With DFT-HSE06, we obtain for Ba₂IrO₄ (space group I4/mmm) (same cell size and shape as Sr₂IrO₄) an elastic Debye temperature of 301.6 K.
With GFN1-xTB (tight binding), we obtain for titanium(II) selenide (space group P6̄m2) an elastic Debye temperature of 292.6 K.
Calculations on Al3As2Sb (space group Immm) with DFT-PBEsol yield an elastic Debye temperature of 331.3 K.
With GFN1-xTB (tight binding), we obtain for Ga₃AlNP₃ (space group Pmm2) an elastic Debye temperature of 406.3 K.
Calculations on Ca3PbSe4 (space group P4/mmm) with DFT-r2SCAN yield an elastic Debye temperature of 284.5 K.
Calculations on La₂NiSb (space group Pnma) with DFT-r2SCAN yield an elastic Debye temperature of 220.2 K.
Calculations on LiNi₅ (space group R32) with MACE-MPA-0 (machine-learned potential) yield an elastic Debye temperature of 435.1 K.
With DFT-r2SCAN, we obtain for Hf2MoCd (space group P4/mmm) an elastic Debye temperature of 254.9 K.
With DFT-PBEsol, we obtain for Al₃BNP₃ (space group Cm) an elastic Debye temperature of 628.0 K.
Calculations on TaIr₂Co (space group Ama2) with DFT-r2SCAN yield an elastic Debye temperature of 417.5 K.
With DFT-r2SCAN, we obtain for In₂STe₂ (space group Imm2) an elastic Debye temperature of 159.0 K.
With DFT-PBEsol, we obtain for RbK₂Cu₃Sb₂ (space group R3̄m) an elastic Debye temperature of 180.5 K.
Calculations on HfNi₂Zn (space group P4/mmm) with DFT-PBEsol yield an elastic Debye temperature of 309.3 K.
With DFT-PBEsol, we obtain for MgAg₂MnO₄ (space group P2/m) an elastic Debye temperature of 408.5 K.
With DFT-PBEsol, we obtain for TlAlW₂O₈ (space group P3̄m1) an elastic Debye temperature of 270.5 K.
With DFT-PBEsol, we obtain for Zr2Ti2Hg (space group Cmmm) an elastic Debye temperature of 259.6 K.
With DFT-r2SCAN, we obtain for Ir4CuAl3 (space group Pmmm) an elastic Debye temperature of 408.7 K.
With SevenNet-0 (machine-learned potential), we obtain for Al₇N₂P₂As₃ (space group Cm) an elastic Debye temperature of 406.8 K.
Calculations on Li₂CdSiSe₂Te₂ (space group Fmm2) with SG4 yield an elastic Debye temperature of 180.4 K.
With DFT (LDA), we obtain for ZrZnPbAl (space group Pmmm) an elastic Debye temperature of 268.9 K.
With DFT-PBEsol, we obtain for Cu₃AsCl₃ (space group Pm) an elastic Debye temperature of 222.8 K.
Calculations on tantalum monosulfide (space group P6₃/mmc) with vdW-DF2 yield an elastic Debye temperature of 336.1 K.
Calculations on Cs₄Au₂PSb (space group Amm2) with DFT-HSE06 yield an elastic Debye temperature of 85.43 K.
With SevenNet-0 (machine-learned potential), we obtain for CaWO₃ (space group Imma) an elastic Debye temperature of 302.1 K.
With DFT-HSE06, we obtain for Pd₄InSn₂Sb (space group Pmm2) an elastic Debye temperature of 217.5 K.
Calculations on BaAuGa₂ (space group Cmcm) with DFT-r2SCAN yield an elastic Debye temperature of 188.6 K.
With PET-OMat-S (machine-learned potential), we obtain for UPdSn (space group P6/mmm) an elastic Debye temperature of 160.6 K.
Calculations on TaRhCoPt (space group Pmmm) with DFT-PBEsol yield an elastic Debye temperature of 429.4 K.
Calculations on In₂B₂PSb₃ (space group P4̄m2) with DFT-r2SCAN yield an elastic Debye temperature of 306.2 K.
With DFT-HSE06, we obtain for Cs2Rb2Mg4Sb3As (space group I4mm) (on the lattice of Cs2K2Mg4Sb3As) an elastic Debye temperature of 187.4 K.
Calculations on Ba7In3O2 (space group Cmmm) with DFT-PBEsol yield an elastic Debye temperature of 190.1 K.
Calculations on LaMn₂Si₂N (space group Cmmm) with PET-OMat-S (machine-learned potential) yield an elastic Debye temperature of 555.0 K.